Simulation summary

compound	case	functional	remark	result
Ru(0001)-(2×2) with 0.25 ML of O in hcp sites	S atom (in C6H5S; bonded to C, and to 2 Ru of the surface) of reacted PhSH (split into C6H5S (on O and Ru) and H (on Ru)), adsorbed at a surface density of 0.99 × 10¹⁴ per cm²	r²SCAN on r²SCAN+rVV10 geometries	other products may be lower	S Bader charge (ground state) -0.16 e; Bader charge on core-ionised S, counting the hole's positive charge -0.23 e; change in adsorbate Bader electron population from the ground state to the core-hole state (overestimates electron transfer) 0.88
amorphous InGaZnO_x (In/Ga/Zn molar ratio 2/1/1)	O atom (bonded to 2 In and 2 Zn; 2.66 Å from the defect) at an O vacancy holding one H (charge +1; as H on metal; the missing O was bonded to 3 In and 1 Zn; nearest metals Zn at 1.9 Å, In at 2.2 Å, In at 2.4 Å, In at 2.6 Å and In at 3.5 Å)	LAK on r²SCAN geometries	such values missed their lab check; a learned potential made the glass	¹⁷O quadrupole coupling C_Q (eQV_zz/h) -1.10 MHz
a-Si₃N₄ surface bearing 4.3 NH₂ groups and 4.3 NH groups per nm²	HfCl4 adsorbed on a full inhibitor layer of butylamine (bound by BuNH2 → C4H11N*; 1.7 per nm²), 1.16 nm² surface unit cell	transition-state theory on optB88-vdW//r²SCAN+rVV10	not checked against measurements; one patch of a glass that a learned potential made; the slab has a lower form; with estimated vibrations	activation energy of non-dissociative desorption at 250 °C (Arrhenius) 2.37 eV; decadic logarithm of the molecular desorption rate constant in s⁻¹ at 150 °C -9.4; decadic logarithm of the molecular desorption rate constant in s⁻¹ at 250 °C -4.0; decadic logarithm of the molecular desorption rate constant in s⁻¹ at 350 °C -0.3
bare Cu(111) surface	bis(dimethylamino)dimethylsilane adsorbed, A = 0.88 nm², P = 10 Pa	transition-state theory on rev-vdW-DF2//r²SCAN+rVV10	this method missed its lab check on desorption	lg θeq for molecular adsorption at 250 °C, with no reactions considered -8.8